| Compound | Space group | Case | Theory | Remark | Result | experiment |
|---|---|---|---|---|---|---|
| HfWTi2O8 | C222 | neutral Ti vacancy, 36-atom cell | PBEsol | - | density of states within about 0.4 eV of the Fermi energy 0.387 states/eV per atom; spin polarization around the Fermi energy 9.37 %; total magnetic moment per cell 0.534 Bohr magnetons; largest local magnetic moment (spin contribution) 0.139 Bohr magnetons | - |
| Sn2Si5C4Ge3 | P1 | neutral C vacancy (site 4 of 4), 28-atom cell | PBEsol | - | density of states within about 0.4 eV of the Fermi energy 0.236 states/eV per atom | - |
| L12 Fe3Ga | Pm-3m | titanium replacing gallium (Ti_Ga), 25% Ti | r2SCAN | doubtful | density of states within about 0.4 eV of the Fermi energy 0.631 states/eV per atom; spin polarization around the Fermi energy -43.45 %; total magnetic moment per cell 28.85 Bohr magnetons; largest local magnetic moment (spin contribution) 2.643 Bohr magnetons | - |
| ZrTiSe3Te | P3m1 | hafnium replacing titanium (Hf_Ti), 1 in 4 | r2SCAN | doubtful | density of states within about 0.4 eV of the Fermi energy 0.233 states/eV per atom | - |
| LiAg4Zn4 | I4/mmm | - | MN15-L | - | density of states within about 0.4 eV of the Fermi energy 0.254 states/eV per atom | - |
| La4Ge3 | I-43d | bismuth replacing germanium (Bi_Ge), 1 in 12 | MS-PBEl | doubtful | density of states within about 0.4 eV of the Fermi energy 0.578 states/eV per atom | - |
| Hf4Ti4Al15Ga | Cm | far pair | r2SCAN+SOC | - | density of states within about 0.4 eV of the Fermi energy 0.367 states/eV per atom | - |
| Mg2ZrRh | P4mm | - | MS0 | - | density of states within about 0.4 eV of the Fermi energy 0.646 states/eV per atom | - |
| ScNi8P2 | C2/m | - | vdW-DF-cx | - | density of states within about 0.4 eV of the Fermi energy 0.836 states/eV per atom | - |
| In4AlN2As3 | Cm | Si substituting for In (next to 4 As), 1 in 12 | GAM | - | density of states within about 0.4 eV of the Fermi energy 0.109 states/eV per atom | - |
| Sr2Mg4InGe3 | P-4m2 | neutral magnesium antisite on the germanium site (Mg_Ge) (4-fold site), 30-atom cell | r2SCAN+D3(BJ) | - | density of states within about 0.4 eV of the Fermi energy 0.229 states/eV per atom | - |
| ScPd5Sb | P4/mmm | - | PBEsol | - | density of states within about 0.4 eV of the Fermi energy 0.231 states/eV per atom | - |
| Sn2S3Te | P3m1 | - | mBEEF | - | density of states within about 0.4 eV of the Fermi energy 0.208 states/eV per atom | - |
| Ti2TaZn6 | P6/mmm | - | HLE17 | - | density of states within about 0.4 eV of the Fermi energy 0.833 states/eV per atom | - |
| LaSc2Rh9 | C2/m | nickel replacing rhodium (Ni_Rh) (12-fold site), 1 in 27 | HSE06 | - | density of states within about 0.4 eV of the Fermi energy 0.633 states/eV per atom | - |
| manganese aluminum | Pm-3m | - | PBEsol | - | density of states within about 0.4 eV of the Fermi energy 0.981 states/eV per atom; spin polarization around the Fermi energy -76.35 %; largest local magnetic moment (spin contribution) 1.838 Bohr magnetons | MnAl (τ, P4/mmm): ordered moment 1.94 μB (for Mn) |
| Nb2AlSb3 | P-4m2 | neutral interstitial antimony (Sb_i), 24-atom cell | BLYP | - | density of states within about 0.4 eV of the Fermi energy 0.391 states/eV per atom | - |
| MgY2Zn3Cd | Cm | - | r2SCAN | - | density of states within about 0.4 eV of the Fermi energy 0.552 states/eV per atom; polycrystalline shear modulus in the Voigt-Reuss-Hill approximation 34.04 GPa; Hill Young's modulus EH 87.19 GPa; ΔE_mix vs. C2/m MgY2Zn4 and C2/m MgY2Cd4 24.55 meV per atom; Poisson's ratio (Voigt–Reuss–Hill average) 0.281; longitudinal sound velocity vl (polycrystalline) 4.399 km/s | - |
| Hf4NbN4 | I4/m | neutral interstitial hydrogen (H_i), 36-atom cell | rVV10 | - | density of states within about 0.4 eV of the Fermi energy 0.301 states/eV per atom | - |
| Ti2Nb2C3 | P-1 | - | HSE06 | - | density of states within about 0.4 eV of the Fermi energy 0.306 states/eV per atom | - |
| SrAu2ZnSn | I-4m2 | cobalt replacing zinc (Co_Zn), 1 in 5 | LDA | - | density of states within about 0.4 eV of the Fermi energy 0.536 states/eV per atom; spin polarization around the Fermi energy -18.22 %; total magnetic moment per cell 1.179 Bohr magnetons; largest local magnetic moment (spin contribution) 1.224 Bohr magnetons | - |
| Ba3CaIr2O9 | P-3m1 | - | MS-PBEl | - | density of states within about 0.4 eV of the Fermi energy 0.363 states/eV per atom; spin polarization around the Fermi energy -10.61 %; largest local magnetic moment (spin contribution) 1.117 Bohr magnetons | - |
| tetragonal Cu3AsS4 | - | germanium replacing copper (Ge_Cu) (site 1 of 2), 1 in 12 | PBEsol | - | density of states within about 0.4 eV of the Fermi energy 0.330 states/eV per atom | - |
| CrPd5P | P4/mmm | - | BLYP | - | density of states within about 0.4 eV of the Fermi energy 0.691 states/eV per atom; spin polarization around the Fermi energy 70.18 %; largest local magnetic moment (spin contribution) 3.162 Bohr magnetons | - |
| YScPt2 | P21/m | silver replacing platinum (Ag_Pt) (10-fold site), 1 in 16 | PBEsol | - | density of states within about 0.4 eV of the Fermi energy 0.541 states/eV per atom | - |
| SnCo3Ge2 | P6/mmm | neutral missing germanium atom (v_Ge), 36-atom cell | PBEsol | - | density of states within about 0.4 eV of the Fermi energy 0.811 states/eV per atom | - |
| Ta11Ru | C2/m | neutral interstitial oxygen (O_i), 24-atom cell | r2SCAN | - | density of states within about 0.4 eV of the Fermi energy 0.828 states/eV per atom | - |
| NbRh | P4/mmm | - | N12 | - | density of states within about 0.4 eV of the Fermi energy 0.888 states/eV per atom | - |
| TiVMo2N4 | P-6m2 | sulfur replacing nitrogen (S_N) (next to 3 Mo and 3 V), 1 in 16 | PBEsol | - | density of states within about 0.4 eV of the Fermi energy 0.412 states/eV per atom | - |
| Ta2RuPt | I4/mmm | - | HSE06 | - | density of states within about 0.4 eV of the Fermi energy 0.580 states/eV per atom | - |
| Mg2In9Sn | P4/mmm | - | HSE06 | - | density of states within about 0.4 eV of the Fermi energy 0.391 states/eV per atom | - |
| ZrCu4Al8 | Immm | - | r2SCAN+SOC | - | density of states within about 0.4 eV of the Fermi energy 0.307 states/eV per atom | - |